{"formula": "W-site Nb paired with a neighbouring Se vacancy in free-standing ML 2H-WSe2", "xc": "HSE06", "preferred charge state when the Fermi level lies at the middle of the band gap [e]": -1, "most positive stable charge state [e]": 0.00, "lower limit of the stable charge-state range [e]": -1}
{"formula": "substitutional N on the S site in a freestanding puckered GeS monolayer", "xc": "r²SCAN+rVV10", "preferred charge state when the Fermi level lies at the middle of the band gap [e]": -1}
{"formula": "Ta_Zr point defect in suspended monolayer 1T-ZrS2", "xc": "r²SCAN+rVV10", "preferred charge state when the Fermi level lies at the middle of the band gap [e]": 1}
{"formula": "adatom of S on free-standing monolayer MoS2 (2H) under 2% biaxial compression", "xc": "dielectric-dependent range-separated hybrid r²SCAN", "preferred charge state when the Fermi level lies at the middle of the band gap [e]": 0.00, "most positive stable charge state [e]": 0.00, "lower limit of the stable charge-state range [e]": -1}
{"formula": "F adsorbed on free-standing monolayer 1T-HfS2", "xc": "dielectric-dependent range-separated hybrid r²SCAN", "preferred charge state when the Fermi level lies at the middle of the band gap [e]": -1, "most positive stable charge state [e]": 1, "lower limit of the stable charge-state range [e]": -1}
{"formula": "boron-doped phosphorene, boron on the phosphorus site, free-standing monolayer", "xc": "r²SCAN+rVV10", "preferred charge state when the Fermi level lies at the middle of the band gap [e]": 0.00}
{"formula": "Cl_Se in free-standing monolayer GaSe", "xc": "r²SCAN+rVV10", "preferred charge state when the Fermi level lies at the middle of the band gap [e]": 1}
{"formula": "Au adsorbed on free-standing monolayer 1T-SnS2", "xc": "r²SCAN+rVV10", "preferred charge state when the Fermi level lies at the middle of the band gap [e]": 1}
{"formula": "W_Mo in free-standing monolayer 2H-MoTe2", "xc": "dielectric-dependent range-separated hybrid r²SCAN", "preferred charge state when the Fermi level lies at the middle of the band gap [e]": 0.00, "sole stable charge state [e]": 0.00}
{"formula": "Pt adatom on free-standing monolayer 2H-MoSe2", "xc": "HSE06", "preferred charge state when the Fermi level lies at the middle of the band gap [e]": 0.00, "sole stable charge state [e]": 0.00}
{"formula": "a vacancy of Se beside a vacancy of Se across the layer in free-standing monolayer 1T-SnSe2", "xc": "rev-vdW-DF2", "preferred charge state when the Fermi level lies at the middle of the band gap [e]": 0.00}
{"formula": "tin on the nitrogen site in freestanding monolayer h-BN", "xc": "rev-vdW-DF2", "preferred charge state when the Fermi level lies at the middle of the band gap [e]": 0.00}